With PET-OMat-S (machine-learned potential), we obtain for K₃RbNa₄S₄ (P4̄3m, no. 215) a heat of formation of -1.00 eV atom⁻¹. Calculations on CdZn₃S₄ (Amm2, no. 38) with PBE yield a heat of formation of -0.76 eV atom⁻¹. Calculations on Ge5S4Se (I4/mmm) with SevenNet-0 (machine-learned potential) (remark: doubtful: it relaxed to a cell whose proportions differ from the given one's by over 8%) yield a heat of formation of -0.18 eV atom⁻¹. With PBEsol, we obtain for Pb₃Zr₂Se₇ (I4/mmm, no. 139) a heat of formation of -0.67 eV atom⁻¹. Calculations on Rb2LiOs2O6 (R-3) with PBE yield a heat of formation of -1.22 eV atom⁻¹. Calculations on CuSnP₂ (I4̄2d, no. 122) with PBE yield a heat of formation of 0.03 eV atom⁻¹. Calculations on HfVO₄ (Pmc2₁, no. 26) with PBEsol (remark: doubtful) yield a heat of formation of -2.83 eV atom⁻¹. Calculations on PdCo3 (P-6m2) with PBEsol yield a heat of formation of 0.09 eV atom⁻¹.